Simulation summary

r2SCAN+rVV10 predicts that sodium tin tribromide (Cmc2₁) has a Sn–Br nearest-neighbor distance of 2.71 angstrom and a Na–Br nearest-neighbor distance of 2.90 angstrom.
r2SCAN+U gives NiFe2(PO4)2 (P21/c) a 2p-projected electron count per O site in the occupied bands of 5.1 and a normalized first moment of the occupied O 2p projected density of states about the VBM of -4.75 eV.
r²SCAN predicts that Nb4SiSe8 (R3m) has a dE_g/dP of -25.1 meV/GPa, a calculated volume deformation potential of the band gap a_V of 1.76 eV, a calculated direct band gap deformation potential ∂E_g,dir/∂ln V of 1.68 eV, a fractional change in magnetic moment per fractional change in volume of 1.01 and a bulk modulus of 69.9 GPa.
r²SCAN predicts that BaBiSbO₆ (P3̄1c) has a B/G ratio of 2.32, a v_l of 4.65 km/s, a transverse elastic wave velocity v_t of 2.43 km/s, a Debye velocity of 2.72 km/s, a T_D of 317 K and a κ_L,min of 0.81 W/(m K).
r2SCAN+rVV10 predicts that La₄IrTe₂Se (P2/m) has an intraband plasma frequency of 2.28 eV, a Fermi velocity v_F (rms) of 2.92 ×10⁵ m/s, a ρ_0λ product of 29.1 ×10⁻¹⁶ Ω m², a lowest free-carrier plasma energy of 1.84 eV, a maximum Drude plasma frequency of 2.65 eV and a product of bulk resistivity and mean free path (ρ_0λ) along the optimal axis of 21.8 ×10⁻¹⁶ Ω m².
r²SCAN predicts that Ti₄Nb₂In (C2/m) has a local magnetic moment on Nb of -0.11 Bohr magnetons and a local magnetic moment on In of -0.05 Bohr magnetons.
r²SCAN gives NiCu (Pmmn) an electronic DOS at the Fermi energy of 1.09 per eV per atom.
r²SCAN gives Ti5Ta5P6 (Amm2) a Ti 3d contribution to N(E_F) in states per eV per Ti atom of 0.73, a Ta 5d contribution to N(E_F) in states per eV per Ta atom of 0.88 and a P 3p contribution to N(E_F) in states per eV per P atom of 0.070.
r²SCAN gives LiLaSn2 (Cmcm) a 5p-projected electron count per Sn site in the occupied bands of 2.9 and a centre of gravity of the occupied Sn 5p states with respect to the Fermi energy of -2.51 eV.
r2SCAN+rVV10 gives Tl₂ScPuSe₄ (P2/m) a largest magnetic moment from the spin density integrated over an atomic sphere of 4.80 Bohr magnetons.
r2SCAN+rVV10 gives MgAs₂ (P2₁/c) a modulus of rigidity (G) of 18.0 GPa, an E of 47.5 GPa, a Poisson ratio of 0.32, a density of 3.64 g/cm^3, a bulk modulus of 42.7 GPa and a universal anisotropy of 0.77.
r2SCAN+U+rVV10 gives CsNiSbCl₆ (P312) a N_v at room temperature of 1.3e+21 cm⁻³, an energy separation to the next valence band of the same spin of 0.95 eV and a ΔE to VB top of opposite spin of 0.06 eV.